Crystal  System  Functional  Remark  Molecular adsorption energy, E(surface + molecule) − E(surface) − E(molecule) [eV]
a-SiO<sub>2</sub> in the dried state (surface concentration of free OH: 1.4/nm²) with Si sites that are strained and exposed  SiH3Cl adsorbed, 1.45 nm² supercell  ωB97M-V//r2SCAN+rVV10  not checked against measurements; one patch of a glass that a learned potential made; the slab has a lower form  -0.54
bare Ru(0001) surface  HfI4 adsorbed on a full inhibitor layer of trimethoxy(propyl)silane (bound by Si(nPr)(OMe)3 → SiC6H15O3* + ½ H2; 1.9 per nm²), less one molecule per cell,, 1.57 nm² supercell  rev-vdW-DF2//r2SCAN+rVV10  not checked against measurements  -4.55
amorphous Si<sub>3</sub>N<sub>4</sub> surface with 4.3 NH<sub>2</sub> nm⁻² and 4.3 NH nm⁻²  Mo(CO)6 adsorbed on a full inhibitor layer of 2,2,6,6-tetramethyl-3,5-heptanedione (enol) (bound by Hthd + NH2* → C11H19O2* + NH3; 1.7 per nm²), 1.16 nm² supercell  optB88-vdW//r2SCAN+rVV10  not checked against measurements; one patch of a glass that a learned potential made; the slab has a lower form  -0.59
bare W(110) surface  bis(diethylamino)silane adsorbed on a full inhibitor layer of (dimethylamino)trimethylsilane (bound by SiMe3(NMe2) → SiC5H14N* + ½ H2; 2.0 per nm²), less one molecule per cell,, 1.48 nm² supercell  optB88-vdW//r2SCAN+rVV10  not checked against measurements  -3.23